Within LAK, VNbO4 (Cmmm) (remark: doubtful: it includes the strain energy of another functional's geometry) is found to have a total energy with respect to the P-421m structure of 56.30 meV atom⁻¹.